Calculated properties

## lithium lutetium oxide LiLuO2 [R-3m, #166], (10-17) face
r2SCAN results
surface energy: 0.83 J/m2

## Ba9Hf7O21 [P4/mmm], (001) surface
r2SCAN results
surface energy: 0.54 J/m2

## (0001)-oriented Cr4F2O9Si2 surface [P321, #150]
r2SCAN+U+rVV10 results
surface energy: 0.15 J/m2

## LaPtCu4 intermetallic [F-43m, #216], (311) face
r2SCAN results
surface energy: 1.29 J/m2

## (011)-oriented AlOSnTaTi5 surface [Pmn2_1, #31]
r2SCAN results
surface energy: 1.89 J/m2

## bismuth ruthenium sulfide BiRuS [P2_13, #198], (110) face
r2SCAN results
surface energy: 0.64 J/m2

## Sr3GaSb3 [P21/c], (110) surface
r2SCAN+rVV10 results
surface energy: 0.59 J/m2

## barium silver oxide Ba2Ag2O5 [Pbam, #55], (010) face
r2SCAN results
surface energy: 0.68 J/m2